HSE06 gives Ga3BN4 (Cm, monoclinic) an assured density-of-states mass of the holes in HSE06 of 1.07 mₑ.

HSE06 predicts that PbGe2I6 (R-3m, rhombohedral) has an assured density-of-states mass of the holes in HSE06 of 0.90 mₑ and a mean hole mass within the layers in HSE06 of 0.942 mₑ.

HSE06 gives GaAlP2 (P-4m2, tetragonal) an assured density-of-states mass of the holes in HSE06 of 0.96 mₑ.